DFT results

Task: estimate the DFT-r2SCAN result for a random alloy of Si0.967W0.033C (space group F-43m).
Answer: average Si–C nearest-neighbor distance 1.89 angstrom and average W–C nearest-neighbor distance 2.03 angstrom

Task: estimate the r2SCAN+rVV10 result for a random alloy of Bi2Sb2Te3 (space group R-3m).
Answer: average NN distance d(Bi–Bi) 3.06 angstrom, average Bi–Sb nearest-neighbor distance 2.99 angstrom, average Bi–Te nearest-neighbor distance 3.15 angstrom, average NN distance d(Sb–Sb) 2.90 angstrom and average Sb–Te nearest-neighbor distance 3.10 angstrom

Task: estimate the DFT-r2SCAN result for a random alloy of GaP1−xAsx (x = 0.745) (space group F-43m).
Answer: average Ga–P nearest-neighbor distance 2.38 angstrom and average Ga–As nearest-neighbor distance 2.45 angstrom

Q: What does r2SCAN+U give for a random alloy of Sr2V0.75Fe0.25O4 (space group I4/mmm) (remark: One of its two starts of the spins gave no result, and may have been far lower, so its energies are only upper limits)?
A: The average V–O nearest-neighbor distance is 1.92 angstrom and the average Fe–O nearest-neighbor distance is 2.01 angstrom.

Q: What does DFT-r2SCAN give for a random alloy of Mg0.5Zn0.5SiP2 (space group I-42d)?
A: The average Mg–P nearest-neighbor distance is 2.51 angstrom and the average Zn–P nearest-neighbor distance is 2.40 angstrom.

Q: What does r2SCAN+U give for a random alloy of LaVxSc1−xO3 (x = 0.25) (space group Pnma)?
A: The average V–O nearest-neighbor distance is 2.04 angstrom and the average Sc–O nearest-neighbor distance is 2.10 angstrom.

Task: estimate the r2SCAN+rVV10 result for a random alloy of CdxFe1−xSe (x = 0.875) (space group P63mc).
Answer: average Cd–Se nearest-neighbor distance 2.64 angstrom and average Fe–Se nearest-neighbor distance 2.47 angstrom

Task: estimate the r2SCAN+U result for a random alloy of Ta2V0.5Mg0.5O6 (space group P42/mnm).
Answer: average V–O nearest-neighbor distance 2.12 angstrom and average Mg–O nearest-neighbor distance 2.10 angstrom

Q: What does DFT-r2SCAN give for a random alloy of Zr0.233Ta0.767C (space group Fm-3m)?
A: The average Zr–C nearest-neighbor distance is 2.29 angstrom and the average Ta–C nearest-neighbor distance is 2.25 angstrom.

Task: estimate the r2SCAN+U result for a random alloy of NiTixMn1−xO3 (x = 0.75) (space group R-3).
Answer: average Ti–O nearest-neighbor distance 1.98 angstrom and average Mn–O nearest-neighbor distance 1.92 angstrom

Task: estimate the DFT-r2SCAN result for a random alloy of Ti2.5V2.5Se4 (space group I4/m).
Answer: average NN distance d(Ti–Ti) 2.85 angstrom, average Ti–V nearest-neighbor distance 2.83 angstrom, average Ti–Se nearest-neighbor distance 2.64 angstrom, average NN distance d(V–V) 2.80 angstrom and average V–Se nearest-neighbor distance 2.62 angstrom

Task: estimate the r2SCAN+rVV10 result for a random alloy of PbxRu1−xTe (x = 0.933) (space group Fm-3m).
Answer: average Pb–Te nearest-neighbor distance 3.25 angstrom and average Ru–Te nearest-neighbor distance 2.77 angstrom

Task: estimate the DFT-r2SCAN result for a random alloy of Lu2TiSnO7 (space group Fd-3m).
Answer: average Ti–O nearest-neighbor distance 1.95 angstrom and average Sn–O nearest-neighbor distance 2.04 angstrom

Task: estimate the DFT-r2SCAN result for a random alloy of Co2Fe0.25Mn0.75Al (space group Fm-3m).
Answer: average Co–Fe nearest-neighbor distance 2.44 angstrom and average Co–Mn nearest-neighbor distance 2.46 angstrom

Task: estimate the DFT-r2SCAN result for a random alloy of AlxIr1−xF3 (x = 0.25) (space group R-3c).
Answer: average Al–F nearest-neighbor distance 1.82 angstrom and average Ir–F nearest-neighbor distance 2.01 angstrom

Task: estimate the DFT-r2SCAN result for a random alloy of Gd0.667Y2.333GaO6 (space group Cmc21).
Answer: average Gd–O nearest-neighbor distance 2.38 angstrom and average Y–O nearest-neighbor distance 2.36 angstrom

Task: estimate the DFT-r2SCAN result for a random alloy of CoxSc1−xPt3 (x = 0.25) (space group Pm-3m).
Answer: average Co–Pt nearest-neighbor distance 2.77 angstrom and average Sc–Pt nearest-neighbor distance 2.80 angstrom

Task: estimate the r2SCAN+rVV10 result for a random alloy of CdxV1−xS (x = 0.875) (space group P63mc).
Answer: average Cd–S nearest-neighbor distance 2.54 angstrom and average V–S nearest-neighbor distance 2.41 angstrom

Task: estimate the r2SCAN+rVV10 result for a random alloy of HfxZr1−xS2 (x = 0.114) (space group P-3m1).
Answer: average Hf–S nearest-neighbor distance 2.54 angstrom and average Zr–S nearest-neighbor distance 2.57 angstrom

Q: What does DFT-r2SCAN give for a random alloy of CuAlxGa1−xS2 (x = 0.375) (space group I-42d)?
A: The average Al–S nearest-neighbor distance is 2.27 angstrom and the average Ga–S nearest-neighbor distance is 2.29 angstrom.

Q: What does DFT-r2SCAN give for a random alloy of PbZrxHf1−xO3 (x = 0.5) (space group Pbam)?
A: The average Zr–O nearest-neighbor distance is 2.11 angstrom and the average Hf–O nearest-neighbor distance is 2.10 angstrom.

Q: What does r2SCAN+rVV10 give for a random alloy of PbxBa1−xTe (x = 0.486) (space group Fm-3m)?
A: The average Pb–Te nearest-neighbor distance is 3.32 angstrom and the average Ba–Te nearest-neighbor distance is 3.45 angstrom.

Q: What does r2SCAN+rVV10 give for a random alloy of Hg0.933V0.067Se (space group F-43m)?
A: The average Hg–Se nearest-neighbor distance is 2.67 angstrom and the average V–Se nearest-neighbor distance is 2.47 angstrom.

Q: What does r2SCAN+U give for a random alloy of YxLa1−xCoO3 (x = 0.75) (space group Pnma)?
A: The average Y–O nearest-neighbor distance is 2.43 angstrom and the average La–O nearest-neighbor distance is 2.53 angstrom.